Simulation summary

r²SCAN on r²SCAN+rVV10 geometries gives a free-standing (10-10) film of 6 cation layers cut from wurtzite (P63mc) AlN (3×2 cell, bare, doped with 1 In for Al per 92 Å² cell, dopants in the second cation layer) (remark: the same calculation in r2SCAN+rVV10 missed its lab check) a segregation energy per In atom from the film center, negative if favored of -0.140 eV per In.

r²SCAN on r²SCAN+rVV10 geometries gives an unsupported 6-cation-layer slab model of the rutile (P42/mnm) SnO2 (110) surface (2×1 cell, bare, doped with 2 In for Sn and 1 O vacancy per 43 Å² cell, dopants in the second cation layer) (remark: the same calculation in r2SCAN+rVV10 missed its lab check) a segregation energy per In atom from the film center, negative if favored of -0.094 eV per In.